Calculated properties

r2SCAN meta-GGA run on tetragonal Mn2Fe5GaN8 (100) (space group I4/mmm, no. 139) finished: surface formation energy = 1.64 J m⁻²
r2SCAN meta-GGA run on orthorhombic La3Ni4 (021) (space group Cmcm, no. 63), without spin polarization finished: surface formation energy = 0.92 J m⁻²
r2SCAN meta-GGA run on wurtzite BP (10-10) finished: surface formation energy = 1.59 J m⁻²
r2SCAN meta-GGA run on trigonal Nb11Tc7O52 (0001) (space group P3, no. 143) finished: surface formation energy = 0.08 J m⁻²
r2SCAN meta-GGA run on trigonal ordered VCrGa0.5Al0.5 (11-21) (space group P3m1, no. 156) finished: surface formation energy = 2.26 J m⁻²
r2SCAN meta-GGA run on monoclinic Ca2Y2MnFeZr2O12 (11-1) (space group Cc, no. 9) finished: surface formation energy = 1.26 J m⁻²
r2SCAN meta-GGA run on monoclinic ordered BeGa0.5Al2.5SiN5 (20-3) (space group P21, no. 4) finished: surface formation energy = 2.04 J m⁻²
r2SCAN meta-GGA run on tetragonal ordered Cd0.5Zn0.5GeAs2 (101) (space group I-4, no. 82) finished: surface formation energy = 0.63 J m⁻²
r²SCAN+rVV10 run on monoclinic Bi2B6O9 (20-3) (space group C2, no. 5) (remark: perhaps lowered by a distortion) finished: surface formation energy = 1.19 J m⁻²
r2SCAN meta-GGA run on orthorhombic CrFe2P3 (021) (space group Pnma, no. 62) finished: surface formation energy = 1.67 J m⁻²
r2SCAN meta-GGA run on tetragonal Ti2Si (111) (space group I4/mcm, no. 140) finished: surface formation energy = 2.45 J m⁻²
r2SCAN meta-GGA run on orthorhombic Cr3GaC (130) (space group Cmcm, no. 63) finished: surface formation energy = 1.75 J m⁻²
r2SCAN meta-GGA run on triclinic NaFe4N4 (010) (space group P1, no. 1) (remark: may be polar) finished: surface formation energy = 0.95 J m⁻²
r2SCAN meta-GGA run on monoclinic BiGaO3 (11-1) (space group C2/c, no. 15) finished: surface formation energy = 0.85 J m⁻²
r2SCAN meta-GGA run on trigonal MoN (20-21) (space group P3m1, no. 156) finished: surface formation energy = 2.25 J m⁻²
r2SCAN meta-GGA run on hexagonal ordered W0.5Mo0.5Re2C2 (10-12) (space group P-6m2, no. 187) finished: surface formation energy = 3.77 J m⁻²